{"formula": "gaseous SnCl4(NH3)", "xc": "PBE0-D3(BJ)", "r(Sn-Cl) between the central atom and the ligand [Å]": 2.331, "r(Sn-N) between the central atom and the ligand [Å]": 2.340, "IAO charge on the central Sn [e]": 1.31, "q_Bader(Sn), central atom [e]": 2.13}
{"formula": "gaseous SnCl3(StBu)", "case": "name: (tert-butanethiolato)trichlorotin", "xc": "ωB97X-D3(BJ)", "distance from central Sn to ligand Cl [Å]": 2.299, "R_Sn–S [Å]": 2.331, "narrowest Cl–Sn–Cl angle [degrees]": 105, "maximum Cl–Sn–Cl valence angle [degrees]": 107, "minimum bond angle θ(Cl–Sn–S) [degrees]": 107, "widest angle at tin between Sn–Cl and Sn–S bonds [degrees]": 115}
{"formula": "exchange reaction SnCl4(g) + Al(C2H5)3(g) → Sn(C2H5)Cl3(g) + Al(C2H5)2Cl(g)", "xc": "ωB97X-D3(BJ)", "R_Sn–Cl (reacting bond in reactant 1) [Å]": 2.28, "MBO(Sn–Cl) for the reacting bond in the first reactant": 1.04, "Hirshfeld atomic charge on tin in reactant 1 [e]": 0.56, "separation between the Al and C atoms of the second reactant's reacting bond [Å]": 1.96, "Al-C Mayer BO (reacting bond, reactant 2)": 1.03, "Al Hirshfeld charge (reactant 2) [e]": 0.57}
{"formula": "gaseous SnCl(NMe2)", "case": "name: chloro(dimethylamido)tin", "xc": "ωB97X-D3(BJ)", "R_Sn–Cl [Å]": 2.377, "R_Sn–N [Å]": 2.006, "Cl-Sn-N bond angle [degrees]": 97}